DFT results

| formula | space group | system | theory | remark | static dielectric constant ε0 | observed |
|---|---|---|---|---|---|---|
| RbVOCl4 | C2, monoclinic | - | r2SCAN | - | 6.2 | - |
| RbSr2O6At | R-3 | - | r2SCAN | - | 9.1 | - |
| LaSc3O6 | R3 | - | r2SCAN+D3(BJ)-ATM | - | 22.1 | - |
| Na3LiSr2O4 (sodium lithium strontium oxide) | Cm, monoclinic | (100) plane strained biaxially by +1% | PBEsol | - | 13.5 | - |
| Ba2SeH2 | P-3m1, trigonal | under 8 GPa | PBEsol | - | 9.5 | - |
| NaY2AgSe4 (sodium yttrium silver selenide) | P2/m, monoclinic | under 1 GPa | r2SCAN | - | 18.6 | - |
| NbRuP (niobium ruthenium phosphide) | F-43m, cubic | - | r2SCAN | - | 32.8 | - |
| Cd2BeSeTe2 | Imm2, orthorhombic | - | PBEsol | doubtful | 11.6 | - |
| ScPdAs (scandium palladium arsenide) | F-43m, cubic | - | PBEsol | doubtful | 21.7 | - |
| CsCaP (cesium calcium phosphide) | P4/nmm, tetragonal | (001) plane strained biaxially by +0.5% | r2SCAN | - | 11.7 | - |
| Na4BaSb2 (sodium barium antimonide) | R-3m, rhombohedral | - | PBEsol | doubtful | 21.7 | - |
| Rb2KNaPt2C4 | Cm, monoclinic | - | r2SCAN | doubtful | 13.4 | - |
| Na2MgSiS4 | I-42m | - | PBEsol | - | 11.8 | - |
| K4SeTe | P4/mmm, tetragonal | - | PBEsol | - | 6.2 | - |
| NaAg3HfS4 (sodium silver hafnium sulfide) | P-43m, cubic | +3.38% shear deformation between [001] and [110] | PBEsol | - | 7.2 | - |
| Cs2TlTaSe4 (cesium thallium tantalum selenide) | I-42m, tetragonal | - | r2SCAN+D3(BJ)-ATM | - | 9.9 | - |
| Zn2SnTe4 (zinc tin telluride) | I-4, tetragonal | - | r2SCAN+D3(BJ) | doubtful | 12.4 | - |
| Zn4SeS2Te | I-4, tetragonal | (100) plane strained biaxially by -2% | PBEsol | - | 10.1 | - |
| SrGaAlTeSe3 | Aem2 | - | PBEsol | - | 11.5 | - |
| CdAl2O4 (cadmium aluminum oxide) | P-42m, tetragonal | - | PBEsol | - | 6.8 | - |
| FrScS2 | P63/mmc | - | SG4 | - | 15.6 | - |
| Li2O (lithium oxide) | Fm-3m, cubic | +4.5% shear deformation between [001] and [110] | PBEsol | - | 7.5 | unstrained Li2O (Fm-3m): static permittivity = 6 (at 7-15 GHz, before irradiation, microwave cavity perturbation) |
| ZrNb3O6 (zirconium niobium oxide) | R-3, rhombohedral | - | PBEsol | doubtful | 15.2 | - |
| BaSI | Immm, orthorhombic | - | r2SCAN | - | 6.9 | - |